Computed values

reaction Ni(CH2CHCH2)(Cp)* → Ni(CH2CHCH)(Cp)* + H* on Ni-terminated δ-Ni2Si(100) (axes b < a < c) precovered with 13.4 Si per nm², 1.05 nm² cell; harmonic transition-state theory on r2SCAN+rVV10//rev-vdW-DF2 (remark: the same calculation in rev-vdW-DF2 missed its lab check on clean surfaces' barriers; the surface itself rearranges; may be too fast, as any rise to the separated fragments isn't counted); log10 of the forward rate constant in s⁻¹ (200 °C): -1.0; log10 of the forward rate constant in s⁻¹ (300 °C): 1.5; log10 of the forward rate constant in s⁻¹ (400 °C): 3.3; log10 of the reaction probability per collision from the gas (300 °C): 0.0
OH⁻-induced splitting of Si(OH)F2-OSiH3 (SiO2 model cluster) at its Si–O bond under aqueous conditions, 2 further explicit waters, etchant at 1 mol/L, associative path; ωB97M-V/C-PCM//B3LYP-D4 (remark: this method missed its lab check); Gibbs energy barrier at 25 °C (largest rise from the reactants or any minimum reached first): 54.1 kJ/mol; log10 of the Eyring rate per bond in s⁻¹ (25 °C, 1 mol/L of etchant): 3.3
S-doped wurtzite ZnO (2.08% anion substitution), stress-free, Zn48O47S cell, uniform polarization reversal through the layered hexagonal structure; r2SCAN+rVV10; mean travel of the anions relative to the cations: 1.258 Å; effective charge of an anion over its travel: -1.99 e
4H-SiC in P63mc, V_Si–C_Si center, 4H polytype, charge -2, Cs symmetry, local vibrational mode: the highest of 4 found about its light atoms, mostly of atoms other than the defect's C, in a phonon gap; DFT-r2SCAN (remark: the ground state's spin is unsure; further local modes may be missing); share of the mode's kinetic energy (on a C 1.67 Å from the defect's C): 0.22; share of the mode's kinetic energy (on a nearby C, the higher in share of 2 such): 0.22; share of the mode's kinetic energy (on a nearby C, the lower in share of 2 such): 0.11; share of the mode's kinetic energy (on a C 1.69 Å from the defect's C): 0.05; share of the mode's kinetic energy (on the defect's C): 0.03; share of the mode's kinetic energy (on a C 1.71 Å from the defect's C): 0.02
α-cristobalite SiO2(101) with 4.9 single silanols per nm², etch step (*NH)3SiF + HF(g) + HF(g) → (*NH)2SiF2 + *NH2 + HF(g) (HF breaking the Si-N back bond, with a second HF as the proton's relay; NH in place of three of the site's O neighbours), 1.63 nm² cell; r2SCAN+rVV10 (remark: this method missed its lab check on barriers; a higher saddle may lie on the way; the saddle covers only a later part of the step; the saddle covers only part of the step); reverse barrier (from the adsorbed products): 0.38 eV
Si-I, S_Si–S_Si center, in its lowest form at each charge; DFT-r2SCAN; relaxation volume (charge +1, Fermi level at the valence band top): -0.1 Å³; relaxation volume (charge +1, Fermi level at the conduction band bottom): -2.9 Å³; slope of the formation energy with tensile biaxial strain in the (001) plane (charge +1, Fermi level at the valence band top): 1 meV/%; slope of the formation energy with tensile strain under uniaxial stress along [110] (charge +1, Fermi level at the valence band top, minimum over orientations): -46 meV/%; slope of the formation energy with tensile strain under uniaxial stress along [110] (charge +1, Fermi level at the valence band top, maximum over orientations): 47 meV/%
amorphous gallium-zinc oxide (1:1 Ga:Zn), O atom (bonded to 2 Ga and 1 Zn; 3.12 Å from the defect) at an O vacancy with one H 2.2 Å away (charge -1; as H on metal; the missing O was bonded to 1 Ga and 3 Zn; the metals nearest to the vacant site are Ga at 1.5 Å, Zn at 1.7 Å, Zn at 1.8 Å, Zn at 2.0 Å and Ga at 3.3 Å); LAK on r2SCAN geometries (remark: such values missed their lab check; a learned potential made the glass; metals trap two of the electrons); quadrupole coupling C_Q of ¹⁷O: 5.75 MHz
unsupported (101) nanosheet comprising 8 cationic layers of orthorhombic Pca21-Hf0.5Zr0.5O2, polar axis c, Hf and Zr in alternate planes, with 3 H2O taken up on each face per 37 Å² cell; r2SCAN on r2SCAN+rVV10 geometries (remark: not checked against measurements; includes the effect of the field from its faces' net charge; it may have no barrier to the lower form; only metastable); excess energy per surface area (mean of both faces, relative to the crystal and free H2O at 0 K): -0.002 J/m²; energy relative to the bulk monoclinic (P21/c) phase and free H2O at 0 K: 54.2 meV per cation